crystal; space group; functional; saturation magnetization [T]
Na₂CuSiS₄; I-4; r²SCAN; 0.071